Calculated properties

Crystal, Symmetry, Functional, Remark, Magnetic moment [Bohr magnetons per atom]
AlMg14Sn, P-6m2, DFT-r2SCAN, -, 0.00
Cd16Hg15MnO16Se16, P1, DFT-r2SCAN, the magnetic order is undecided, 0.08
Ba3Pd2Bi7, Cmmm, r²SCAN+rVV10, -, 0.00
Y4RhAg, F-43m, r²SCAN+rVV10, -, 0.00
Co7Pd24Zr, Pm-3m, DFT-r2SCAN, the magnetic order is undecided, 0.11
Hf3Ge, P42/n, DFT-PBEsol, -, 0.00
PuFeSi2, P21/m, DFT-r2SCAN, -, 0.00
ZrGeTe4, Cmc21, r²SCAN+rVV10, -, 0.00
CoSi2Tm2, C2/m, DFT-r2SCAN, 4f moments left out, 0.24
BiGe4Te5, Immm, r²SCAN+rVV10, -, 0.00
CuIn4Na, Cmcm, DFT-r2SCAN, -, 0.00
MnVOF5·4H2O, P21, r²SCAN+U+rVV10, the magnetic order is undecided, 0.00
Ti2WPd, Fm-3m, DFT-PBEsol, -, 0.00
C15 Co2Zr, -, DFT-r2SCAN, -, 0.68
NbSi, Fm-3m, DFT-r2SCAN, -, 0.00
Ca2Ga5Rh3, Ibam, DFT-r2SCAN, -, 0.00
SrPbO2, P21/m, r²SCAN+rVV10, -, 0.00
CaCuIn3, Pnma, DFT-r2SCAN, -, 0.00
AsCuIn2Te2, Cc, r²SCAN+rVV10, -, 0.00
thorium oxide sulfide, P4/nmm, DFT-r2SCAN, -, 0.00
AlLi2Pd2, R-3m, r²SCAN+rVV10, -, 0.00
Y2ZnS4, Pnma, DFT-r2SCAN, -, 0.00
Li3O4W, P2/c, DFT-r2SCAN, the magnetic order is undecided, 0.00
O4Sn3Sr, P-62c, DFT-HSE06, -, 0.00